Calculated properties

Within ensemble Monte Carlo (on r2SCAN's valleys corrected by HSE06), CuIn5Se8 in P-42m (bands: hse06, direction: fastest, kelvin: 300, field: 20, length: 50) is found to have a transient electron drift velocity averaged over the initial 50 nm at 20 kV/cm of 1.21 10⁷ cm/s and an electron drift mobility in the field direction from Monte Carlo simulation of 1000 cm²/Vs.

CuPt-ordered InGaP2 (bands: hse06, direction: fastest, kelvin: 300, field: 20, length: 50) was studied in ensemble Monte Carlo (on r2SCAN's valleys corrected by HSE06), where its transient electron drift velocity averaged over the initial 50 nm at 20 kV/cm equals 1.92 10⁷ cm/s and its electron drift mobility in the field direction from Monte Carlo simulation equals 3800 cm²/Vs.